Calculated properties

Task: estimate the ωB97M-V/SMD//B3LYP-D4 result for the transition state in the aqueous cleavage of the Ti-O bond of Ti(OH)3-OTi(OH)3 (a cluster model of TiO2) by OH⁻ (4 further explicit waters, etchant at 1 mol/L, hydrolysis; at this point: Ti-O breaks).
Answer: Wiberg bond index (WBI) for the Ti-O bond to the departing group 0.05, IAO partial charge of the central Ti 1.49 e and charge of the departing O atom in the intrinsic atomic orbital basis -0.85 e

Q: What does ωB97M-V/SMD//B3LYP-D4 give for the intermediate of the aqueous Ti(OH)₃-OTi(OH)₃ + H₂PO₄⁻ reaction (Ti–O cleavage, TiO₂ cluster model) (3 further explicit waters, etchant at 1 mol/L, a path on which the metal first binds the new group; at this point: with the bond whole and a new group other than water on the metal)?
A: The Wiberg bond index (WBI) for the Ti-O bond to the departing group is 0.86, the IAO partial charge of the central Ti is 1.46 e and the charge of the departing O atom in the intrinsic atomic orbital basis is -0.73 e.

Q: What does ωB97M-V/SMD//B3LYP-D4 give for TS2 for Ti–O bond cleavage in Ti(OH)₃-OTi(OH)₃ (TiO₂ cluster model) by aqueous HF₂⁻ (2 further explicit waters, etchant at 1 mol/L, a path on which the metal first binds the new group; at this point: Ti-F forms)?
A: The Wiberg bond index (WBI) for the Ti-O bond to the departing group is 0.74, the IAO partial charge of the central Ti is 1.42 e, the charge of the departing O atom in the intrinsic atomic orbital basis is -0.74 e and the Wiberg bond index of the forming Ti–F bond is 0.14.

Task: estimate the ωB97M-V/SMD//B3LYP-D4 result for the second intermediate in the cleavage of the Ti–O bond of the TiO₂ cluster model Ti(OH)₂F-OTi(OH)₃ by HF₂⁻ in aqueous solution (3 further explicit waters, etchant at 1 mol/L, a path on which the metal first binds the new group; at this point: with the bond whole and a new group other than water on the metal).
Answer: Wiberg bond index (WBI) for the Ti-O bond to the departing group 1.25

Task: estimate the ωB97M-V/SMD//B3LYP-D4 result for the second transition state in the aqueous cleavage of the Ti-O bond of Ti(OSiH3)2(OH)-OSiH3 (a cluster model of a silicate of Ti) by H2O2 (keeping its O-O bond) (3 further explicit waters, etchant at 1 mol/L, a path on which the metal first binds the new group; at this point: 3 H transfers).
Answer: Wiberg bond index (WBI) for the Ti-O bond to the departing group 0.85, IAO partial charge of the central Ti 1.46 e and charge of the departing O atom in the intrinsic atomic orbital basis -0.89 e

Task: estimate the ωB97M-V/SMD//B3LYP-D4 result for the third intermediate in the aqueous cleavage of the Ti-O bond of Ti(OH)3-OTi(OH)3 (a cluster model of TiO2) by H3PO4 (1 further explicit water, etchant at 1 mol/L, a path on which the metal first binds the new group; at this point: with the bond whole and a new group other than water on the metal).
Answer: Wiberg bond index (WBI) for the Ti-O bond to the departing group 0.32, IAO partial charge of the central Ti 1.48 e and charge of the departing O atom in the intrinsic atomic orbital basis -0.78 e